First-principles data

compound, space group, theory, result
tetragonal MnFe2Rh9, P4/mmm, DFT (r2SCAN), nearest neighbours (Fe–Rh) 2.66 Å; nearest neighbours (Rh–Rh) 2.66 Å; nearest neighbours (Mn–Rh) 2.67 Å
tetragonal Mg5AgGa4, P4/mmm, DFT (r2SCAN), resistivity times mean free path along worst axis 10.7 ×10⁻¹⁶ Ω m²
rhombohedral NaAc2TaS6, R-3, r2SCAN+rVV10, distance to the next valence band 0.50 eV
cubic DyRh3C, Pm-3m, DFT (r2SCAN), permittivity at 633 nm (ε1) 16; permittivity at 633 nm (ε2) 21